Computed values

We ran PBE0-D3(BJ)/SMD//B3LYP-D4 on the aqueous oxidation of the Si-H bond of Si(OH)3-H by H2O2 (3 further explicit waters, etchant at 1 mol/L, an alternative to the lowest path found, multistep oxidation) (remark: this method missed its lab check) and found that its largest free energy barrier at 25 °C measured from the reactants or any preceding minimum is 107.9 kJ mol⁻¹. When polar orthorhombic (Pca21) HfO2 with In on 12.5% of the cation sites and compensating vacancies on 3.12% of the O sites (zero external stress, one special quasi-random Hf28In4O62 cell, domain-wall-free switching with interchange of the spacer and polar layers) is calculated with DFT-r2SCAN (remark: the same calculation in r2SCAN+rVV10 missed its lab check; real films switch at far lower fields), the intrinsic coercive field from the maximum slope of the switching path, forward is 12.3 MV/cm and the E_c (intrinsic, max. path slope, backward) is 14.8 MV/cm. When Ti(C) in cubic diamond (carbon) (neutral charge state, defect density 1×10²⁰ cm⁻³) is calculated with r2SCAN + T-matrix and Boltzmann transport (remark: this method missed its lab check), the k_L (T = 300 K, boundary scattering length 20 nm) is 59.1 W/m·K, the k_L (T = 300 K, boundary scattering length 100 nm) is 146 W/m·K and the k_L (T = 300 K, boundary scattering length 1000 nm) is 263 W/m·K. We ran B2GP-PLYP-D3(BJ)//ωB97X-D3(BJ) on the process FeOBr(g) + e⁻ → FeO(g) + Br⁺(g) + 2e⁻ (remark: not checked against measurements) and found that its thermodynamic threshold energy at 0 K is 15.78 eV. We ran CCSD(T) with measured sublimation enthalpies on the reaction Ru(C6H6)(tmm)(g) + 8 O3(g) → Ru(s) + C6H6(g) + 4 CO2(g) + 3 H2(g) + 8 O2(g) (tmm: trimethylenemethane) and found that its enthalpy of reaction at 298 K is -30.29 eV. We ran ωB97X-D3(BJ) on gaseous TeOF (name: fluorooxotellurium) and found that its stockholder (Hirshfeld) charge on Te is 0.58 e, its stockholder (Hirshfeld) charge on O is -0.35 e, its stockholder (Hirshfeld) charge on F is -0.23 e, its Te Hirshfeld spin population is 0.60, its O Hirshfeld spin population is 0.36 and its F Hirshfeld spin population is 0.04. We ran DFT-r2SCAN on an In atom (bonded to 5 O at 2.04 to 2.33 Å) in In-Ga-Zn oxide (amorphous, 2:1:1 metal atomic ratio) (undefected host, quenched structure no. 4) (remark: such values missed their lab check, which had only other elements; a learned potential made the glass) and found that its ¹¹⁵In nuclear quadrupole coupling constant (C_Q) is 200 MHz and its asymmetry η_Q of the quadrupole coupling tensor is 0.77. When Rh(PF3) adsorbed on PF3-precovered Rh(111) with 3.0 PF3 per nm² (periodic surface cell of 1.01 square nanometres) is calculated with r2SCAN+rVV10//rev-vdW-DF2 (remark: the same calculation in rev-vdW-DF2 missed its lab check on clean surfaces; the slab's lower magnetic state isn't used), the formation energy taking Rh(s), HF(g), PH3(g) and H2(g) as the reference states is -2.07 eV. When AlCl adsorbed on Al/Sc-terminated Al3Sc(111) (periodic surface cell of 1.16 square nanometres) is calculated with RPBE//rev-vdW-DF2 (remark: not checked against measurements), the integral adsorption energy per adsorbate at 0.9 nm⁻² (negative if bound) is -1.80 eV and the integral adsorption energy per adsorbate at 10.3 nm⁻² (negative if bound) is -1.41 eV. We ran PBEsol ΔSCF on r2SCAN+rVV10 geometries on an Al atom (bonded to 3 F, and to Cu of the surface) of intact adsorbed AlF3 on clean Cu(111) (coverage = 1.14/nm2) (remark: its lab check passed, but had no case like this; its calibration, in a metal, may not carry over) and found that its Al 2p3/2 XPS peak position on a Fermi-referenced binding-energy scale calibrated with one measured line is 73.32 eV. When Ga–As bond oxidation in GaCl2(H2O)-AsH2 (GaAs cluster model) by aqueous Br2 (explicit solvation by 3 extra waters, 1 molar etchant, oxidation in more than one elementary step) is calculated with PBE0-D3(BJ)/SMD//B3LYP-D4 (remark: this method missed its lab check; includes the metal's uptake of water; the metal may hold too few waters), the Gibbs energy of the fourth transition state relative to the separated reactants (Ga-Br forms and As-Br breaks, 25 °C) is -121.8 kJ/mol, the Gibbs energy of the fourth intermediate relative to the separated reactants (with the bond whole and a new group other than water on the metal after the oxidant has split, 25 °C) is -127.3 kJ/mol, the Gibbs energy of the fifth intermediate relative to the separated reactants (with the bond whole and a new group other than water on the metal after the oxidant has split, 25 °C) is -157.8 kJ/mol, the Gibbs energy of the sixth transition state relative to the separated reactants (As-Br forms and H transfer, 25 °C) is -128.3 kJ/mol, the Gibbs energy of the sixth intermediate relative to the separated reactants (with the bond whole and a new group other than water on the metal after the oxidant has split, 25 °C) is -160.2 kJ/mol and the Gibbs energy of the seventh transition state relative to the separated reactants (Ga-As breaks, 25 °C) is -132.7 kJ/mol. We ran ωB97M-V//r2SCAN+rVV10 on BMe3 adsorbed on hydroxylated monoclinic HfO2(-111), with 2.3 terminal OH and 2.3 bridging OH per nm² (coverage 0.76 per nm², intact) (remark: not checked against measurements) and found that its adsorption energy E_ads (negative = exothermic) is -1.00 eV. We ran DFT-r2SCAN on an In atom (bonded to 6 O; 3.85 Å from the defect) at an O vacancy (charge +2; the missing O was bonded to 3 In and 1 Zn; nearest metals In at 2.2 Å, Zn at 2.3 Å, In at 2.4 Å, In at 2.6 Å and Ga at 3.1 Å) in non-crystalline InGaZnO4 (remark: such values missed their lab check, which had only other elements; a learned potential made the glass) and found that its ¹¹⁵In nuclear quadrupole coupling constant (C_Q) is 303 MHz and its asymmetry η_Q of the quadrupole coupling tensor is 0.84. When the gas-phase ion-pair formation e⁻ + Al(OEt) → Al⁺ + OEt⁻ + e⁻ is calculated with r2SCAN-D4//ωB97X-D3(BJ) (remark: not checked against measurements), the thermodynamic threshold energy at 0 K is 9.44 eV. We ran DFT-r2SCAN on an In atom (neighbours O at 2.06, 2.10, 2.12, 2.21 and 2.21 Å; nearest metal Ga at 3.12 Å; 2.29 Å from the defect) at an O vacancy (charge +2; the missing O was bonded to 2 In and 2 Ga; nearest metals Ga at 2.2 Å, In at 2.3 Å, In at 2.5 Å, Ga at 2.8 Å and Zn at 3.3 Å) in amorphous In-Ga-Zn oxide (In:Ga:Zn = 4:1:1) (remark: such values missed their lab check, which had only other elements; a learned potential made the glass; includes a lasting rearrangement of the glass) and found that its ¹¹⁵In nuclear quadrupole coupling constant (C_Q) is -217 MHz and its asymmetry η_Q of the quadrupole coupling tensor is 0.85. When W on Ta's site in amorphous Ta40W35Si25 (mean over sites) is calculated with DFT-r2SCAN (remark: not checked against measurements; a learned potential made the glass; only 2 sites gave a value), the E_sub (vs. bulk W and bulk Ta) is 0.60 eV.